Relaxed structures from a DFT study of these cases:
- interstitial H in WSi2 (I4/mmm)
- a neutral Si vacancy in WSi2 (I4/mmm)
- H trapped at a vacancy of Si in WSi2 (I4/mmm)
- a neutral W vacancy in WSi2 (I4/mmm)
- H trapped at a vacancy of W in WSi2 (I4/mmm)
- H migration by the interstitial mechanism in WSi2 (I4/mmm)

They can include metastable forms, forms that only their symmetry keeps from distorting, and reference structures, such as a clean host or a free molecule. Many lattices were held, and may come from another functional. Learned potentials proposed many of the starting structures, and made any amorphous part.

A supercell (1 H, 128 Si and 64 W atoms), relaxed in r2SCAN:
193
Lattice="0 12.8529 -7.8052 0 12.8529 7.8052 12.8529 0 7.8052" pbc="T T T"
Si 0 9.635 -5.188
Si 0.001 12.849 -5.188
Si 3.213 12.849 -5.188
Si 0 16.064 -5.187
W 1.606 8.029 -3.899
W 1.606 11.243 -3.9
W 4.82 11.242 -3.899
W 1.606 14.456 -3.9
W 4.82 14.457 -3.899
W 1.606 17.67 -3.899
Si 0 6.423 -2.611
Si -0.001 9.636 -2.611
Si 3.212 9.635 -2.61
Si 0 12.849 -2.611
Si 3.211 12.849 -2.611
Si 6.413 12.849 -2.608
Si 0 16.063 -2.611
Si 3.212 16.063 -2.61
Si 0 19.275 -2.61
Si 1.608 4.82 -1.285
Si 1.607 8.029 -1.287
Si 4.819 8.028 -1.286
Si 1.607 11.242 -1.287
Si 4.816 11.24 -1.285
Si 8.016 11.219 -1.274
Si 1.606 14.456 -1.287
Si 4.816 14.458 -1.285
Si 8.015 14.48 -1.273
Si 1.607 17.669 -1.286
Si 4.819 17.671 -1.286
Si 1.608 20.878 -1.285
W 0.001 3.212 0.005
W 3.215 3.212 0.005
W 0 6.423 0.003
W 3.213 6.423 0.003
W 6.426 6.423 0.003
W 0 9.636 0.002
W 3.213 9.635 0.003
W 6.424 9.634 0.005
W 9.639 9.635 0.004
W 0 12.849 0.004
W 3.212 12.849 0.003
W 6.425 12.849 0.004
W 9.636 12.849 -0.005
W 0 16.062 0.003
W 3.213 16.063 0.003
W 6.424 16.065 0.005
W 9.639 16.064 0.004
W 0 19.276 0.003
W 3.213 19.275 0.003
W 6.426 19.276 0.003
W 0.001 22.488 0.004
W 3.215 22.487 0.005
Si 1.607 1.603 1.296
Si 1.608 4.819 1.294
Si 4.82 4.819 1.293
Si 1.607 8.028 1.291
Si 4.819 8.027 1.293
Si 8.032 8.027 1.294
Si 1.61 11.239 1.289
Si 4.819 11.242 1.293
Si 8.032 11.243 1.296
Si 11.246 11.242 1.294
Si 1.609 14.459 1.289
Si 4.819 14.456 1.293
Si 8.032 14.456 1.296
Si 11.246 14.456 1.294
Si 1.607 17.67 1.291
Si 4.819 17.672 1.293
Si 8.031 17.672 1.294
Si 1.608 20.88 1.294
Si 4.82 20.879 1.293
Si 1.607 24.096 1.296
Si 3.213 3.211 2.617
Si 6.42 3.215 2.615
Si 0 6.423 2.617
Si 3.213 6.422 2.617
Si 6.426 6.423 2.617
Si 9.639 6.422 2.617
Si 0.005 9.63 2.613
Si 3.219 9.63 2.615
Si 6.427 9.634 2.617
Si 9.639 9.634 2.618
Si 0.014 12.849 2.6
Si 3.217 12.849 2.615
Si 6.426 12.849 2.618
Si 9.639 12.849 2.617
Si 0.004 16.067 2.613
Si 3.219 16.068 2.615
Si 6.427 16.064 2.617
Si 9.639 16.064 2.618
Si 0 19.275 2.617
Si 3.213 19.276 2.617
Si 6.426 19.275 2.617
Si 9.639 19.276 2.617
Si 3.212 22.488 2.617
Si 6.42 22.483 2.615
W 8.032 1.605 3.906
W 4.819 4.817 3.906
W 8.032 4.815 3.906
W 11.246 4.813 3.906
W 1.608 8.03 3.906
W 4.82 8.028 3.906
W 8.033 8.029 3.906
W 11.246 8.028 3.905
W 1.607 11.241 3.906
W 4.819 11.241 3.906
W 8.033 11.242 3.905
W 11.246 11.243 3.904
W 1.607 14.458 3.906
W 4.819 14.456 3.906
W 8.033 14.456 3.905
W 11.246 14.456 3.904
W 1.608 17.668 3.906
W 4.82 17.67 3.906
W 8.033 17.67 3.906
W 11.246 17.67 3.906
W 4.819 20.881 3.906
W 8.032 20.883 3.906
W 11.246 20.886 3.906
W 8.032 24.093 3.906
Si 6.421 3.214 5.194
Si 9.636 3.217 5.196
Si 3.213 6.422 5.195
Si 6.426 6.423 5.195
Si 9.639 6.424 5.195
Si 0.004 9.629 5.196
Si 3.219 9.631 5.194
Si 6.428 9.635 5.195
Si 9.64 9.636 5.194
Si 3.227 12.849 5.197
Si 6.428 12.849 5.195
Si 9.64 12.849 5.194
Si 0.147 12.85 5.233
Si 0.004 16.07 5.196
Si 3.219 16.067 5.194
Si 6.428 16.064 5.195
Si 9.64 16.063 5.195
Si 3.213 19.276 5.195
Si 6.426 19.275 5.195
Si 9.639 19.275 5.195
Si 6.42 22.484 5.194
Si 9.635 22.482 5.196
Si 11.246 1.629 6.536
Si 8.032 4.82 6.52
Si 11.246 4.82 6.52
Si 4.82 8.028 6.52
Si 8.033 8.029 6.519
Si 11.246 8.03 6.519
Si 1.624 11.219 6.532
Si 4.823 11.24 6.52
Si 8.033 11.242 6.518
Si 11.246 11.242 6.517
Si 1.624 14.48 6.532
Si 4.823 14.458 6.52
Si 8.033 14.456 6.518
Si 11.246 14.457 6.517
Si 4.821 17.671 6.519
Si 8.033 17.669 6.519
Si 11.246 17.669 6.519
Si 8.032 20.878 6.52
Si 11.246 20.879 6.52
Si 11.246 24.071 6.535
W 9.639 6.423 7.809
W 6.426 9.635 7.809
W 9.639 9.636 7.808
W 0.003 12.849 7.8
W 3.215 12.849 7.809
W 6.427 12.849 7.809
W 9.639 12.849 7.809
W 6.426 16.063 7.808
W 9.639 16.062 7.808
W 9.64 19.276 7.808
Si 11.246 4.819 9.099
Si 8.032 8.028 9.097
Si 11.246 8.029 9.096
Si 4.82 11.242 9.098
Si 8.03 11.239 9.094
Si 11.246 11.239 9.091
Si 4.82 14.456 9.098
Si 8.03 14.459 9.094
Si 11.246 14.458 9.092
Si 8.032 17.67 9.097
Si 11.246 17.67 9.096
Si 11.246 20.879 9.099
Si 9.634 9.631 10.418
Si 6.422 12.849 10.42
Si 9.626 12.849 10.406
Si 9.635 16.068 10.419
W 11.246 11.235 11.707
W 11.246 14.462 11.707
H 11.249 12.847 12.618
Si 9.494 12.849 13.038

A supercell (1 H, 127 Si and 64 W atoms), relaxed in r2SCAN:
192
Lattice="0 12.8529 -7.8052 0 12.8529 7.8052 12.8529 0 7.8052" pbc="T T T"
Si 0 12.78 -5.186
Si 3.214 12.853 -5.195
Si 0 16.058 -5.193
W 1.651 11.292 -3.87
W 1.602 14.468 -3.905
Si 0 9.639 -2.768
Si 0 6.436 -2.61
Si 3.204 9.64 -2.61
Si 0 12.844 -2.61
Si 3.196 12.835 -2.613
Si 6.422 12.85 -2.613
Si 0 16.064 -2.612
Si 3.21 16.062 -2.613
Si 0 19.282 -2.612
Si 1.606 4.822 -1.292
Si 1.593 8.046 -1.302
Si 4.817 8.034 -1.292
Si 1.593 11.233 -1.302
Si 4.817 11.245 -1.292
Si 8.035 11.246 -1.289
Si 1.606 14.457 -1.292
Si 4.818 14.458 -1.292
Si 8.035 14.457 -1.29
Si 1.606 17.675 -1.289
Si 4.817 17.675 -1.29
Si 1.606 20.887 -1.288
W 0 3.211 0.001
W 0 6.421 0.008
W 3.218 6.422 0.003
W 0 9.64 -0.012
W 3.219 9.64 0.008
W 6.429 9.64 0.001
W 0 12.858 0.009
W 3.218 12.857 0.003
W 6.428 12.854 -0.001
W 9.641 12.851 0.001
W 0 16.069 0.001
W 3.214 16.068 -0.001
W 6.426 16.066 0
W 0 19.282 -0.003
W 3.211 19.282 0.001
W 0 22.494 -0.025
Si 1.599 1.594 1.296
Si 1.605 4.819 1.29
Si 4.819 4.821 1.29
Si 1.607 8.032 1.284
Si 4.821 8.034 1.29
Si 8.045 8.041 1.296
Si 1.607 11.247 1.284
Si 4.821 11.245 1.29
Si 8.045 11.238 1.296
Si 11.278 11.215 1.32
Si 11.254 14.447 1.296
Si 1.606 14.46 1.29
Si 4.819 14.458 1.29
Si 8.035 14.458 1.29
Si 1.598 17.685 1.296
Si 4.818 17.674 1.29
Si 8.034 17.674 1.29
Si 1.574 20.919 1.32
Si 4.808 20.894 1.296
Si 1.575 24.067 1.32
H 0 22.496 1.738
Si 3.21 3.209 2.611
Si 6.426 3.213 2.612
Si 0 6.425 2.609
Si 3.213 6.426 2.611
Si 6.43 6.43 2.611
Si 9.639 6.426 2.61
Si 0 9.64 2.601
Si 3.214 9.64 2.61
Si 6.434 9.64 2.612
Si 9.713 9.64 2.619
Si 6.43 12.849 2.611
Si 0 12.854 2.609
Si 3.213 12.853 2.611
Si 9.639 12.853 2.61
Si 0 16.074 2.612
Si 3.21 16.07 2.611
Si 6.426 16.066 2.612
Si 9.643 16.062 2.611
Si 3.213 19.279 2.61
Si 6.423 19.283 2.611
Si 9.639 19.279 2.611
Si 0 19.353 2.619
Si 3.14 22.492 2.619
Si 6.419 22.492 2.612
W 4.821 1.608 3.903
W 8.033 1.607 3.902
W 1.608 4.82 3.903
W 4.82 4.819 3.902
W 8.032 4.819 3.903
W 1.608 8.032 3.898
W 4.819 8.032 3.903
W 8.024 8.037 3.9
W 11.201 7.988 3.935
W 1.607 11.247 3.898
W 4.819 11.247 3.903
W 8.024 11.242 3.9
W 11.201 11.291 3.935
W 1.607 14.459 3.903
W 4.82 14.46 3.902
W 8.032 14.461 3.903
W 11.251 14.468 3.9
W 1.602 17.664 3.9
W 4.821 17.672 3.903
W 8.033 17.672 3.902
W 11.245 17.674 3.903
W 1.652 20.841 3.934
W 4.828 20.89 3.9
W 8.034 20.885 3.903
W 4.828 24.095 3.9
Si 6.426 3.213 5.193
Si 9.643 3.217 5.192
Si 3.212 6.427 5.193
Si 6.431 6.429 5.192
Si 9.657 6.444 5.192
Si 0 9.64 5.175
Si 3.211 9.64 5.193
Si 6.429 9.639 5.193
Si 9.649 9.64 5.195
Si 6.431 12.85 5.192
Si 9.657 12.836 5.192
Si 0 12.851 5.193
Si 3.212 12.852 5.193
Si 0 16.068 5.193
Si 3.21 16.07 5.192
Si 6.426 16.066 5.193
Si 9.643 16.062 5.192
Si 3.196 19.296 5.192
Si 6.422 19.282 5.192
Si 9.641 19.28 5.193
Si 6.424 22.492 5.193
Si 9.642 22.492 5.193
Si 11.247 1.604 6.516
Si 8.035 4.822 6.513
Si 11.247 4.822 6.514
Si 4.817 8.034 6.517
Si 8.036 8.034 6.513
Si 11.26 8.047 6.503
Si 1.606 11.246 6.517
Si 4.818 11.246 6.516
Si 8.036 11.245 6.514
Si 11.26 11.233 6.503
Si 1.606 14.457 6.516
Si 4.818 14.457 6.515
Si 8.035 14.458 6.513
Si 11.247 14.457 6.514
Si 4.818 17.674 6.513
Si 8.035 17.675 6.515
Si 11.247 17.675 6.516
Si 8.036 20.887 6.516
Si 11.247 20.887 6.517
Si 11.246 24.099 6.517
W 9.639 3.211 7.804
W 6.424 6.426 7.804
W 9.635 6.422 7.808
W 3.211 9.64 7.802
W 6.424 9.64 7.806
W 9.634 9.639 7.814
W 0 12.851 7.801
W 3.211 12.851 7.806
W 6.425 12.854 7.804
W 9.635 12.857 7.808
W 3.214 16.064 7.804
W 6.426 16.066 7.805
W 9.639 16.068 7.804
W 6.428 19.279 7.804
W 9.642 19.282 7.806
W 9.642 22.493 7.802
Si 11.247 4.819 9.095
Si 8.032 8.034 9.095
Si 11.245 8.032 9.089
Si 4.808 11.238 9.101
Si 8.032 11.245 9.095
Si 11.245 11.247 9.089
Si 4.818 14.458 9.095
Si 8.034 14.458 9.095
Si 11.247 14.46 9.095
Si 8.035 17.674 9.095
Si 11.255 17.685 9.101
Si 11.279 20.918 9.126
Si 9.639 9.64 10.415
Si 6.423 12.849 10.416
Si 9.639 12.853 10.416
Si 9.643 16.07 10.416
W 11.245 8.032 11.703
W 8.034 11.247 11.708
W 11.245 11.247 11.703
W 11.245 14.459 11.708
W 11.251 17.664 11.705
Si 9.64 12.852 12.998

A supercell (1 H, 128 Si and 63 W atoms), relaxed in r2SCAN:
192
Lattice="0 12.8529 -7.8052 0 12.8529 7.8052 12.8529 0 7.8052" pbc="T T T"
Si -0.001 9.637 -5.194
Si -0.001 12.853 -5.201
Si 3.215 12.853 -5.194
Si -0.001 16.068 -5.194
W 1.606 8.033 -3.898
W 1.602 11.25 -3.91
W 4.819 11.246 -3.898
W 1.602 14.455 -3.91
W 4.819 14.46 -3.898
W 1.606 17.672 -3.898
Si -0.001 6.424 -2.614
Si -0.001 9.635 -2.612
Si 3.212 9.64 -2.614
Si -0.001 12.853 -2.625
Si 3.217 12.853 -2.612
Si 6.428 12.853 -2.614
Si -0.001 16.07 -2.613
Si 3.212 16.066 -2.614
Si -0.001 19.281 -2.614
Si 1.618 4.821 -1.293
Si 1.608 8.029 -1.287
Si 4.82 8.032 -1.287
Si 1.609 11.243 -1.292
Si 4.823 11.244 -1.287
Si 8.031 11.234 -1.293
Si 1.609 14.462 -1.292
Si 4.823 14.461 -1.287
Si 8.031 14.471 -1.293
Si 1.608 17.676 -1.287
Si 4.82 17.673 -1.287
Si 1.618 20.884 -1.293
W -0.001 3.202 -0.002
W 3.228 3.229 0.003
W -0.001 6.403 0
W 3.212 6.43 0.002
W 6.426 6.426 0.001
W -0.001 9.636 0.001
W 3.211 9.641 0.002
W 6.422 9.64 0.002
W 9.623 9.624 0.003
W -0.001 12.853 -0.005
W 3.216 12.853 0
W 6.449 12.853 0
W 9.65 12.853 -0.002
W -0.001 16.069 0.001
W 3.211 16.064 0.002
W 6.422 16.066 0.002
W 9.623 16.082 0.003
W -0.001 19.302 0
W 3.212 19.275 0.002
W 6.426 19.279 0.001
W -0.001 22.503 -0.002
W 3.228 22.476 0.003
Si 1.555 1.555 1.244
Si 11.297 11.297 1.244
Si 11.297 14.409 1.244
Si 1.555 24.15 1.244
Si 1.617 4.814 1.296
Si 4.825 4.825 1.293
Si 1.608 8.027 1.288
Si 4.821 8.031 1.289
Si 8.027 8.027 1.293
Si 1.612 11.24 1.286
Si 4.824 11.244 1.288
Si 8.037 11.235 1.296
Si 1.612 14.466 1.286
Si 4.824 14.462 1.288
Si 8.037 14.471 1.296
Si 1.608 17.678 1.288
Si 4.821 17.674 1.289
Si 8.027 17.678 1.293
Si 1.617 20.891 1.296
Si 4.825 20.88 1.293
Si 3.196 3.197 2.607
Si 6.426 3.214 2.615
Si -0.001 6.422 2.615
Si 3.213 6.426 2.616
Si 6.426 6.426 2.616
Si 9.638 6.427 2.615
Si -0.001 9.63 2.614
Si 3.219 9.633 2.613
Si 6.426 9.639 2.616
Si 9.655 9.655 2.607
Si -0.001 12.853 2.566
Si 3.222 12.853 2.614
Si 6.43 12.853 2.615
Si 9.636 12.853 2.611
Si 9.655 16.05 2.607
Si -0.001 16.076 2.614
Si 3.219 16.072 2.613
Si 6.426 16.067 2.616
Si -0.001 19.284 2.615
Si 3.213 19.279 2.616
Si 6.426 19.279 2.616
Si 9.638 19.279 2.616
Si 3.196 22.508 2.607
Si 6.426 22.491 2.616
W 4.818 4.818 3.903
W 8.032 4.82 3.904
W 1.607 8.034 3.901
W 4.82 8.032 3.904
W 8.034 8.034 3.904
W 11.245 8.033 3.907
W 1.603 11.249 3.915
W 4.818 11.245 3.901
W 8.033 11.246 3.907
W 11.249 11.25 3.895
W 1.603 14.456 3.915
W 4.818 14.461 3.901
W 8.033 14.46 3.907
W 11.25 14.455 3.895
W 1.607 17.671 3.901
W 4.82 17.673 3.904
W 8.034 17.671 3.903
W 11.245 17.672 3.907
W 4.818 20.887 3.903
W 8.032 20.885 3.904
Si -0.001 12.853 5.036
Si 6.423 3.216 5.192
Si 9.638 3.214 5.195
Si 3.216 6.423 5.192
Si 6.426 6.426 5.192
Si 9.636 6.429 5.192
Si -0.001 9.643 5.202
Si 3.214 9.638 5.195
Si 6.429 9.636 5.192
Si 9.639 9.64 5.191
Si 3.21 12.853 5.201
Si 6.423 12.853 5.191
Si 9.635 12.853 5.193
Si -0.001 16.063 5.202
Si 3.214 16.067 5.195
Si 6.429 16.069 5.192
Si 9.639 16.066 5.191
Si 3.216 19.282 5.192
Si 6.426 19.279 5.192
Si 9.636 19.276 5.192
Si 6.423 22.489 5.192
Si 9.638 22.491 5.195
Si 8.031 4.821 6.519
Si 11.234 4.821 6.513
Si 4.821 8.031 6.519
Si 8.031 8.032 6.518
Si 11.244 8.029 6.518
Si 4.821 11.234 6.513
Si 8.029 11.244 6.518
Si 11.243 11.243 6.513
Si 4.821 14.471 6.512
Si 8.029 14.461 6.518
Si 11.243 14.462 6.513
Si 4.821 17.674 6.519
Si 8.031 17.673 6.518
Si 11.244 17.676 6.518
Si 8.031 20.884 6.519
Si 11.234 20.884 6.513
Si 11.205 1.647 6.552
Si 1.647 11.205 6.552
Si 1.647 14.5 6.552
Si 11.205 24.058 6.553
W 9.639 6.43 7.807
W 6.429 9.64 7.807
W 9.641 9.642 7.807
W 3.202 12.853 7.803
W 6.403 12.853 7.805
W 9.636 12.853 7.806
W 6.429 16.066 7.807
W 9.641 16.064 7.807
W 9.639 19.275 7.807
Si 11.234 4.814 9.101
Si 8.03 8.031 9.094
Si 11.243 8.027 9.094
Si 4.814 11.235 9.101
Si 8.027 11.244 9.094
Si 11.239 11.24 9.091
Si 4.814 14.471 9.101
Si 8.027 14.462 9.094
Si 11.239 14.466 9.091
Si 8.031 17.674 9.094
Si 11.243 17.678 9.094
Si 11.234 20.891 9.101
Si 9.633 9.633 10.418
Si 6.421 12.853 10.421
Si 9.629 12.853 10.419
Si 9.633 16.072 10.418
W 11.244 8.034 11.706
W 8.034 11.245 11.706
W 11.249 11.249 11.72
W 8.034 14.461 11.706
W 11.249 14.456 11.72
W 11.244 17.671 11.706
Si 9.642 12.853 13.007
H 12.851 12.852 14.369

A supercell (1 H, 128 Si and 63 W atoms), relaxed in r2SCAN:
192
Lattice="0 12.8529 -7.8052 0 12.8529 7.8052 12.8529 0 7.8052" pbc="T T T"
Si 0.005 12.853 -5.202
Si 3.207 12.853 -5.188
W 1.607 8.032 -3.898
W 1.602 11.246 -3.902
W 4.816 11.247 -3.902
W 1.602 14.459 -3.902
W 4.816 14.458 -3.902
W 1.607 17.674 -3.898
Si 3.213 9.639 -2.611
Si 3.217 12.853 -2.608
Si 6.429 12.853 -2.613
Si 3.213 16.067 -2.611
Si 1.614 4.824 -1.296
Si 1.607 8.029 -1.287
Si 4.822 8.033 -1.288
Si 1.607 11.243 -1.287
Si 4.824 11.245 -1.288
Si 8.041 11.237 -1.294
Si 1.607 14.462 -1.287
Si 4.824 14.461 -1.288
Si 8.041 14.469 -1.294
Si 1.607 17.676 -1.287
Si 4.822 17.673 -1.288
Si 1.614 20.881 -1.296
W -0.001 6.404 0
W 3.213 6.426 0
W 6.426 6.427 0
W 3.212 9.639 0.001
W 6.423 9.642 0
W 9.633 9.632 0
W 3.216 12.853 0.001
W 6.448 12.853 0
W 9.653 12.853 0
W 3.212 16.066 0.001
W 6.423 16.064 0
W -0.001 19.301 0
W 3.213 19.279 0
Si 1.567 1.612 1.291
Si 1.615 4.819 1.297
Si 4.823 4.824 1.29
Si 1.607 8.028 1.287
Si 4.822 8.032 1.288
Si 8.035 8.036 1.287
Si 1.607 11.243 1.289
Si 4.825 11.245 1.287
Si 8.041 11.237 1.293
Si 11.289 11.288 1.252
Si 11.289 14.418 1.252
Si 1.607 14.463 1.289
Si 4.825 14.461 1.287
Si 8.041 14.469 1.293
Si 1.607 17.678 1.287
Si 4.822 17.673 1.288
Si 8.035 17.669 1.287
Si 1.615 20.887 1.297
Si 4.823 20.881 1.29
Si 1.567 24.093 1.291
Si 3.201 3.203 2.612
Si 6.427 3.214 2.615
Si 3.215 6.426 2.614
Si 6.429 6.426 2.614
Si 9.635 6.427 2.613
Si 3.212 9.637 2.61
Si 6.428 9.637 2.612
Si 12.845 9.631 2.617
Si 9.655 9.657 2.605
Si 3.216 12.853 2.608
Si 6.431 12.853 2.612
Si 9.639 12.853 2.611
Si 9.655 16.048 2.605
Si 3.212 16.068 2.61
Si 6.428 16.068 2.612
Si 12.845 16.075 2.617
Si 3.215 19.279 2.614
Si 6.429 19.28 2.614
Si 9.635 19.278 2.613
Si 3.201 22.502 2.612
Si 6.427 22.491 2.615
W 4.818 4.818 3.902
W 8.034 4.817 3.903
W 1.607 8.031 3.898
W 4.819 8.033 3.903
W 8.034 8.035 3.902
W 11.244 8.033 3.907
W 1.603 11.245 3.912
W 4.817 11.246 3.901
W 8.032 11.245 3.906
W 11.25 11.25 3.898
W 1.603 14.46 3.912
W 4.817 14.459 3.901
W 8.032 14.46 3.906
W 11.25 14.455 3.898
W 1.607 17.674 3.898
W 4.819 17.672 3.903
W 8.034 17.67 3.901
W 11.244 17.672 3.907
W 4.818 20.888 3.902
W 8.033 20.888 3.903
Si 6.426 3.213 5.191
Si 9.654 3.195 5.2
Si 3.216 6.424 5.191
Si 6.428 6.425 5.19
Si 9.636 6.426 5.191
Si 12.849 6.425 5.191
Si 3.216 9.636 5.187
Si 6.428 9.637 5.19
Si 9.639 9.64 5.191
Si 12.851 9.634 5.197
Si 3.23 12.853 5.177
Si 6.425 12.853 5.19
Si 9.634 12.853 5.193
Si 12.851 12.853 5.185
Si 3.216 16.069 5.187
Si 6.428 16.068 5.19
Si 9.639 16.066 5.191
Si 12.851 16.072 5.197
Si 3.216 19.282 5.191
Si 6.428 19.28 5.19
Si 9.636 19.279 5.191
Si 12.849 19.28 5.191
Si 6.426 22.492 5.191
Si 9.654 22.51 5.2
Si 8.034 4.816 6.517
Si 11.23 4.816 6.512
Si 4.821 8.029 6.518
Si 8.032 8.031 6.516
Si 11.242 8.029 6.518
Si 1.583 11.158 6.503
Si 4.82 11.232 6.511
Si 8.029 11.243 6.516
Si 11.242 11.244 6.516
Si 1.583 14.547 6.503
Si 4.82 14.474 6.511
Si 8.029 14.462 6.516
Si 11.242 14.461 6.516
Si 4.821 17.676 6.518
Si 8.032 17.674 6.516
Si 11.242 17.676 6.518
Si 8.034 20.889 6.517
Si 11.231 20.889 6.512
Si 11.298 1.557 6.554
Si 11.298 24.149 6.554
H 1.441 12.852 7.297
W 9.633 3.22 7.805
W 12.852 3.21 7.805
W 6.426 6.426 7.805
W 9.639 6.43 7.805
W 3.217 9.638 7.805
W 6.426 9.64 7.805
W 9.638 9.641 7.805
W 12.851 9.635 7.806
W 3.156 12.853 7.797
W 6.395 12.853 7.804
W 9.63 12.853 7.805
W 12.851 12.853 7.807
W 3.217 16.067 7.805
W 6.426 16.065 7.805
W 9.638 16.065 7.805
W 12.851 16.07 7.806
W 9.639 19.276 7.805
W 12.852 22.496 7.805
Si 11.231 4.817 9.1
Si 8.032 8.031 9.094
Si 11.242 8.029 9.092
Si 4.815 11.233 9.1
Si 8.027 11.243 9.093
Si 11.241 11.243 9.094
Si 4.815 14.473 9.1
Si 8.027 14.462 9.093
Si 11.241 14.462 9.094
Si 8.032 17.674 9.094
Si 11.242 17.677 9.092
Si 11.231 20.889 9.1
Si 12.85 6.423 10.419
Si 9.637 9.639 10.418
Si 12.851 9.634 10.413
Si 6.423 12.853 10.42
Si 9.632 12.853 10.415
Si 12.852 12.853 10.427
Si 9.637 16.066 10.418
Si 12.851 16.072 10.413
Si 12.85 19.282 10.419
W 11.243 8.03 11.703
W 8.032 11.246 11.704
W 11.247 11.248 11.709
W 8.032 14.459 11.704
W 11.247 14.457 11.709
W 11.243 17.675 11.703
Si 12.831 9.623 12.989
Si 9.638 12.853 12.999
Si 12.839 12.853 12.998
Si 12.831 16.083 12.989
